Task: estimate the a tunnelling model on r2SCAN (VASP, relaxed) result for As for Si in plane 4 (site 1, with 4 Si as neighbours) at a contact of amorphous Ti0.50Si0.50 on Si, wide sample 1.
Answer: base-10 logarithm of the contact resistivity in Ω·cm² -9.37

Task: estimate the a tunnelling model on r2SCAN (VASP, relaxed) result for Se substituting for Ge in the amorphous layer at the Ti0.50(Si,Ge)0.50/Si0.5Ge0.5 interface (site 19, coordinated by 7 Ti and 1 Si, wide sample 4).
Answer: base-10 logarithm of the contact resistivity in Ω·cm² -9.00

Task: estimate the a tunnelling model on HSE06 with spin–orbit coupling result for the Ga-doped a-Ti0.50Si0.50/Si contact (sample 2, dopant on Si site 1 in plane 3, with 4 Si neighbors).
Answer: base-10 logarithm of the contact resistivity in Ω·cm² -8.54

Q: What does a tunnelling model on HSE06 with spin–orbit coupling give for the Se-doped a-Ti0.50Si0.50/Si contact (wide sample 4, dopant on Si site 2 in the film, next to 5 Ti + 2 Si)?
A: The base-10 logarithm of the contact resistivity in Ω·cm² is -9.25.